Simulation summary

TiWCu (#129), (110) in-plane biaxial strain of +3.6%, no out-of-plane cell relaxation by DFT (LDA) → density of states N(E) averaged over approximately E<sub>F</sub> ± 0.2 eV 0.577 states/eV per atom
HgSc4As4Se (R3m), +3% uniaxial strain along [11-20] by DFT (r2SCAN) → volume per atom 28.6 Å³/atom